{"formula": "Ir-substituting Sn at the [001] symmetric tilt Σ5 (310) grain boundary in CsCl-type IrAl", "case": "substitutional at the most open Ir site, one solute per 0.85 nm²", "xc": "r2SCAN meta-GGA", "remark": "not checked against measurements", "solute segregation energy, referenced to a substitutional site in bulk IrAl (negative values favour segregation) [eV]": -2.77}